With HSE06, we obtain for AlW₄Ge (I422) a ΔHf of 0.23 eV per atom. With PBEsol, we obtain for IrTa (P4/mmm) a K0 of 299 GPa. With evGW0@r2SCAN, we obtain for ZrSiO₄ (zirconium silicate) (P6₃mc) a calculated VBM–CBM gap of 7.33 eV. Measurements on ZrSiO4 (body-centred tetragonal, I41/amd) find a band gap of 6.5 eV (approximate experimental value). Calculations on CdPb₄S₃Se₂ (I4mm) (keeping the Pb₄MgS₃Se₂ lattice) with HSE06 yield a calculated VBM–CBM gap of 0.71 eV.